{"formula": "Si(100)-(2×1) with two H atoms per dimer, one at each end", "case": "Sb atom (in Cl2Sb; bonded to 2 Cl, and to Si of the surface) of the adsorbed product of the step Si-H* + SbCl3 → Si-SbCl2* + HCl, surface coverage 0.85 nm⁻²", "xc": "r²SCAN ΔSCF on r²SCAN+rVV10 geometries", "remark": "its lab check passed, but had no case like this; its calibration, in a metal, may not carry over; the product may have lower forms; less sure, as electrons probably drifted into a level that the hole pulls down", "Sb 3d5/2 core ionization energy (relative to the vacuum level of the surface with no adsorbate, calibrated using one experimental peak) [eV]": 534.63}